When MgCd₃Sn₂O₆ (magnesium cadmium tin oxide) (Pm, monoclinic) is calculated with r²SCAN+D3(BJ), the unit-cell parameter b is 3.321 Å and the unit-cell parameter c is 8.591 Å.

When Cl substituting for Te (site 1 of 6) in TiMo3Se2Te6 (P3m1) (1 in 18) is calculated with HSE06 (remark: doubtful: it includes the strain energy of another functional's geometry), the energy of substitution is 0.51 eV.

We ran HISS on the (112̄0) face of CoNiCu₃ intermetallic (R3m, rhombohedral) (d_slab = 3.7 Å) and found that its net magnetization is 0.62 Bohr magnetons per atom.

When a neutral Pd_In center in Ba₂Pd₃In intermetallic (R3̄m, rhombohedral) (24-atom host supercell) is calculated with WC, the DOS near EF (about ±0.4 eV) is 0.438 states/eV per atom.